According to HSE06+D3, HSF in P2<sub>1</sub>2<sub>1</sub>2<sub>1</sub> has a ρ of 2.147 g/cm3, a mean nearest-neighbour distance of 1.453 Å, a unit-cell parameter a of 3.645 Å, a c-axis length of 7.246 Å and a mean distance between the S site and its first-shell neighbors of 1.338 Å.

According to rVV10, HfWSe2Te2 in P-6m2 has a ρ of 8.361 g/cm3, a mean nearest-neighbour distance of 2.754 Å, a unit-cell parameter a of 3.586 Å, a c-axis length of 13.83 Å and an average distance from the Hf site to its 6 nearest neighbors of 2.879 Å.

According to DFT-r2SCAN, HgKF in P4/nmm has a ρ of 5.893 g/cm3, a mean nearest-neighbour distance of 2.748 Å, a unit-cell parameter a of 3.678 Å, a c-axis length of 10.78 Å and an average distance from the K site to its 5 nearest neighbors of 2.609 Å.

According to DFT-PBEsol, In<sub>2</sub>Sc<sub>3</sub>LuN<sub>6</sub> in P3m1 has a ρ of 7.232 g/cm3, a mean nearest-neighbour distance of 2.275 Å, a unit-cell parameter a of 3.240 Å, a c-axis length of 15.75 Å and an average distance from the Lu site to its 6 nearest neighbors of 2.308 Å.

At the DFT-HSE06 level, AuYO<sub>2</sub> in R-3m shows a ρ of 8.019 g/cm3 and a unit-cell parameter a of 3.552 Å.

At the DFT-r2SCAN level, CaLi<sub>2</sub>Se<sub>2</sub> in P-3m1 shows a ρ of 3.327 g/cm3, a mean nearest-neighbour distance of 2.658 Å, a unit-cell parameter a of 4.204 Å, a c-axis length of 6.911 Å and an average distance from the Ca site to its 6 nearest neighbors of 2.977 Å.

At the DFT-HSE06 level, Tl<sub>2</sub>CsI<sub>3</sub> in P-3m1 shows a ρ of 5.168 g/cm3, a mean nearest-neighbour distance of 3.630 Å, a unit-cell parameter a of 5.186 Å, a c-axis length of 12.72 Å and an average distance from the Tl site to its 6 nearest neighbors of 3.588 Å.

At the DFT-r2SCAN level, SnAgZr in P6<sub>3</sub>mc shows a ρ of 8.489 g/cm3, a mean nearest-neighbour distance of 2.836 Å, a unit-cell parameter a of 4.695 Å, a c-axis length of 6.511 Å and an average distance from the Ag site to its 7 nearest neighbors of 2.907 Å.

At the DFT-HSE06 level, Bi<sub>3</sub>AuO<sub>6</sub> in P2/m shows a ρ of 9.845 g/cm3, a mean nearest-neighbour distance of 2.127 Å, a unit-cell parameter a of 3.997 Å, a b of 5.635 Å, a c-axis length of 6.981 Å and an interaxial angle β in the conventional cell of 99.27 degrees.

At the DFT-r2SCAN level, Al<sub>4</sub>N<sub>3</sub>As in R-3m shows a ρ of 4.328 g/cm3, a mean nearest-neighbour distance of 2.135 Å, a unit-cell parameter a of 2.872 Å, a c-axis length of 36.23 Å and an average distance from the N site to its 6 nearest neighbors of 2.033 Å.

According to DFT-r2SCAN, AuAgIr<sub>2</sub>Hf<sub>8</sub> in I4/mmm has a ρ of 14.96 g/cm3, a mean nearest-neighbour distance of 2.903 Å, a unit-cell parameter a of 4.581 Å, a c-axis length of 22.40 Å, a mean Au–neighbor distance (12 nearest neighbors) of 3.066 Å and a mean Ag–neighbor distance (12 nearest neighbors) of 3.066 Å.

At the DFT-r2SCAN level, Ti<sub>3</sub>W<sub>5</sub> in Pm shows a ρ of 13.63 g/cm3, a mean nearest-neighbour distance of 2.581 Å, a unit-cell parameter a of 5.045 Å, a b of 5.089 Å, a c-axis length of 5.045 Å and an interaxial angle β in the conventional cell of 90.02 degrees.

At the DFT-r2SCAN level, PbPtSe in Pca2<sub>1</sub> shows a ρ of 12.01 g/cm3, a mean nearest-neighbour distance of 2.631 Å, a unit-cell parameter a of 6.445 Å, a b of 6.406 Å, a c-axis length of 6.446 Å and an average distance from the Pb site to its 4 nearest neighbors of 2.762 Å.

According to DFT-r2SCAN, Ag2GaAl2 in P-3m1 has a ρ of 6.268 g/cm3, a mean nearest-neighbour distance of 2.590 Å, a unit-cell parameter a of 4.376 Å, a c-axis length of 5.422 Å and an average distance from the Ag site to its 11 nearest neighbors of 2.826 Å.

According to DFT-r2SCAN, Zn<sub>2</sub>HgMg<sub>2</sub>O<sub>5</sub> in R3m has a ρ of 5.990 g/cm3, a mean nearest-neighbour distance of 1.983 Å, a unit-cell parameter a of 3.266 Å, a c-axis length of 41.42 Å and an average distance from the Hg site to its 4 nearest neighbors of 2.240 Å.

At the DFT-HSE06 level, CdMg<sub>5</sub>TeS<sub>2</sub>Se<sub>3</sub> in Pmm2 shows a ρ of 4.392 g/cm3, a mean nearest-neighbour distance of 2.677 Å, a unit-cell parameter a of 3.879 Å, a b of 5.520 Å, a c-axis length of 11.70 Å and a mean S–neighbor distance (6 nearest neighbors) of 2.687 Å.

According to r²SCAN+rVV10, CdGe2Cl6 in C2/m has a ρ of 3.463 g/cm3, a mean nearest-neighbour distance of 2.507 Å, a unit-cell parameter a of 16.03 Å, a b of 3.854 Å, a c-axis length of 7.300 Å and an interaxial angle β in the conventional cell of 90.24 degrees.

According to DFT-r2SCAN, InPd2Ga in Cmcm has a ρ of 10.24 g/cm3, a mean nearest-neighbour distance of 2.635 Å, a unit-cell parameter a of 6.866 Å, a b of 8.811 Å, a c-axis length of 4.260 Å and an average distance from the In site to its 14 nearest neighbors of 2.978 Å.

At the DFT-PBEsol level, AgFeO<sub>4</sub> in I-4 shows a ρ of 4.432 g/cm3, a mean nearest-neighbour distance of 1.715 Å and a unit-cell parameter a of 6.137 Å.

According to DFT-r2SCAN, Y2ScCu2AgO6 in C2 has a ρ of 5.177 g/cm3, a mean nearest-neighbour distance of 1.966 Å, a unit-cell parameter a of 5.940 Å, a b of 10.23 Å, a c-axis length of 6.180 Å and an interaxial angle β in the conventional cell of 109.0 degrees.

At the DFT-HSE06 level, Ga<sub>3</sub>AlAsSb<sub>3</sub> in Pmm2 shows a ρ of 5.129 g/cm3, a mean nearest-neighbour distance of 2.566 Å, a unit-cell parameter a of 4.265 Å, a b of 8.539 Å, a c-axis length of 6.013 Å and an average distance from the Ga site to its 4 nearest neighbors of 2.620 Å.

According to DFT-r2SCAN, BeO<sub>2</sub> (beryllium peroxide) in Pa-3 (+2% isotropic strain within the (001) plane) has a ρ of 3.404 g/cm3, a mean nearest-neighbour distance of 1.568 Å, a shortest Be–neighbor distance in the first coordination shell of 1.780 Å, a distance from Be to its farthest first-shell neighbor of 1.861 Å and a lattice strain perpendicular to the (001) planes of -1.617 %.

According to DFT-r2SCAN, Y<sub>2</sub>InScN<sub>4</sub> in Cm has a ρ of 6.091 g/cm3, a mean nearest-neighbour distance of 2.318 Å, a unit-cell parameter a of 11.11 Å, a b of 3.366 Å, a c-axis length of 5.818 Å and an interaxial angle β in the conventional cell of 99.36 degrees.

At the DFT-HSE06 level, Pb2GeSSe2 in I4mm shows a ρ of 6.809 g/cm3, a mean nearest-neighbour distance of 2.736 Å, a unit-cell parameter a of 4.182 Å, a c-axis length of 18.89 Å and an average distance from the Ge site to its 6 nearest neighbors of 2.993 Å.